Calculated properties

interstitial O in a-InGaZnO4 at a reduced density of 4.75 g/cm³ (at a site where it rests at charge 0 as a peroxide ion, with O bonded to Ga at 1.94 Å, Zn at 2.21 Å, and O bonded to Ga at 2.05 Å, In at 2.21 Å) was studied in HISS (remark: a learned potential made the glass; not checked against measurements, and a related check on crystals missed; a single hole may be bound too weakly; one site in one model; includes a lasting rearrangement of the glass), where its effective Hubbard correlation energy U of the defect equals 0.02 eV.